According to ensemble Monte Carlo (on r2SCAN's valleys corrected by HSE06), diamond cubic elemental silicon (space group #227) (bands: hse06, direction: fastest, kelvin: 300, field: 100, length: 50) has an electron mobility along the field by Monte Carlo of 1600 cm²/(V s).